First-principles data

Task: estimate the r²SCAN+rVV10 result for Al16Ru7Zr6 [Fm-3m].
Answer: ΔE_f -0.69 eV atom⁻¹

Task: estimate the DFT-r2SCAN result for Ca2Ir2Si [C2/c].
Answer: density 8.11 g/cm³, decomposition energy ΔE_d (compound minus competing phases) -70 meV/atom, cohesion energy 5.42 eV atom⁻¹ and N(E_F) 0.23 per eV per atom

Task: estimate the r²SCAN+rVV10 result for Tl2BiTe3 [Immm].
Answer: density 8.31 g/cm³, decomposition energy ΔE_d (compound minus competing phases) 49 meV/atom, cohesion energy 2.73 eV atom⁻¹ and N(E_F) 0.40 per eV per atom

Task: estimate the r²SCAN with independent particles and HSE06's gap, at long wavelengths result for MgZn3O4 [Cm] (gap: HSE06, wavelength: 589, thickness: 500).
Answer: static refractive index in the independent-particle approximation 1.85 and zero-frequency birefringence at the independent-particle level 0.010

Task: estimate the DFT-r2SCAN result for Fe3Si2Tm [P6/mmm].
Answer: ΔE_f -0.48 eV atom⁻¹

Task: estimate the DFT-r2SCAN result for the (10-1) surface of SnGeO4 [P21/c].
Answer: surface energy σ 1.25 J m⁻²

Task: estimate the DFT-r2SCAN result for PPd8Zn2 [C2/m].
Answer: bulk elastic modulus 157 GPa

Q: What does DFT-r2SCAN give for the (0001) surface of Cd2SnO4 [R-3]?
A: The surface energy σ is 0.77 J m⁻².

Experiment gives AlN (P63mc) a formation enthalpy of -76.1 kcal/mol (298 K, dissociation pressure).
Q: What does DFT-r2SCAN give for wurtzite AlN [P63mc]?
A: The ΔE_f is -1.64 eV atom⁻¹.

Task: estimate the the study of doping limits (r²SCAN, against HSE06's band edges) result for wurtz-stannite Ag2HgGeS4 [Pmn21].
Answer: n-type pinning energy below the CBM 0.18 eV and p-type doping limit above the VBM 0.29 eV

Task: estimate the DFT-r2SCAN result for O2PbSr [C2/c].
Answer: theoretical E_gap 1.80 eV

Task: estimate the DFT-r2SCAN result for a (100)-oriented wurtzite-derived N3SbZn2 surface.
Answer: IP 5.79 eV

Task: estimate the r²SCAN+rVV10 result for BeTe2Zn [P-4m2].
Answer: elastic shear modulus 32 GPa and E 81 GPa

Task: estimate the G0W0 with spin-orbit coupling result for BeHf4O32Sr23 [Cmmm].
Answer: theoretical E_gap 5.12 eV

Task: estimate the DFT-r2SCAN result for C3GaNb4 [P63/mmc].
Answer: net magnetization 0.00 μ_B/atom

Q: What does DFT-r2SCAN give for a (001)-oriented BeCaGd2O5 surface [Pna21] (remark: may be polar)?
A: The surface energy σ is 1.55 J m⁻².

Q: What does r²SCAN+U give for a (10-10)-oriented CaCoOTe surface [P63mc]?
A: The IP is 5.19 eV.

Task: estimate the HSEsol result for NSb31Si16Zn16 [C2].
Answer: average volume per atom 26.1 Å^3/atom

Q: What does DFT-r2SCAN give for CuGeY2 [Amm2]?
A: The elastic shear modulus is 50 GPa and the E is 123 GPa.

Task: estimate the the study of a defect (r²SCAN+rVV10, against HSE06's band edges, with one trapped carrier's self-interaction removed) result for silver at the zinc position in ordered ZnTe0.8Se0.2 [P3m1].
Answer: defect formation energy E_f (E_F at midgap, most favorable chemical potentials) 0.28 eV

Q: What does r²SCAN+rVV10 give for GeSeS [P21/c]?
A: The bulk elastic modulus is 16 GPa.

Task: estimate the DFT-r2SCAN result for PrMg2Ni9 [R-3m].
Answer: density 7.45 g/cm³, decomposition energy ΔE_d (compound minus competing phases) 4 meV/atom and N(E_F) 0.68 per eV per atom

Q: What does DFT-r2SCAN give for Gd4Te7 [P2]?
A: The bulk elastic modulus is 55 GPa.

Q: What does DFT-PBEsol give for Ba7O32ScW8 [P1]?
A: The elastic shear modulus is 25 GPa and the E is 65 GPa.